Pbcn ZrO₂ (001) slab in vacuum (5 cation layers), 5.0 x 5.6 x 5.2 Å reference cell for hkl, uncovered surfaces | r²SCAN+rVV10 (remark: not checked against measurements; the Pbcn crystal isn't quite a minimum) | mean d(M–O_2c) on the higher-E_vac face 1.98 Å | average partial charge (Bader) of O with cation coordination number 2 at the higher-vacuum-level termination -1.22 e | mean d(M–O_4c) on the higher-E_vac face 2.29 Å | average partial charge (Bader) of O with cation coordination number 4 at the higher-vacuum-level termination -1.38 e
polar orthorhombic (Pca21) ZrO2 with Bi on 12.5% of the cation sites and compensating vacancies on 3.12% of the O sites, stress-free, one quasi-random Zr28Bi4O62 cell | r²SCAN+rVV10 (remark: not checked against measurements) | computed band gap (counting any defect levels) 2.85 eV